Calculated properties

- bare (100)-oriented TiN relative to amorphous Si3N4 with surface group densities of 4.3 nm⁻² for NH2 and 4.3 nm⁻² for NH, initial uptake of bis(cyclopentadienyl)nickel with no inhibitor, precursor partial pressure 10 Pa: transition-state theory on rev-vdW-DF2//r2SCAN+rVV10 (no better than guessing on published processes) (remark: this method missed its lab check on sticking probabilities; first steps on ideal surfaces, not a film's selectivity; one patch of a glass that a learned potential made; the slab has a lower form; this approach missed its lab check on selectivity; uptake on Si3N4 may be too low; uptake on TiN(100) may be too high) log10 of the uptake rate on TiN(100) over that on Si3N4 (150 °C) 12.4, log10 of the uptake rate on TiN(100) over that on Si3N4 (250 °C) 11.2, log10 of the uptake rate on TiN(100) over that on Si3N4 (350 °C) 10.4